First-principles data

Compound	Symmetry	System	Method	Magnetic moment per atom [μ_B/atom]	observed
MnTlNiO4	Imma	-	r2SCAN meta-GGA	0.3	-
HgCr2S4	Fd-3m	-3% uniaxial strain along [001], other dimensions held	DFT-LDA	0.9	unstrained HgCr2S4 (spinel, Fd-3m): saturation moment per atom 0.757 μB (4 K)
rosiaite-type NiSb2O6	-	-	r²SCAN+rVV10	0.2	-
Li2MnGaO4	C2	-	r2SCAN meta-GGA	0.2	-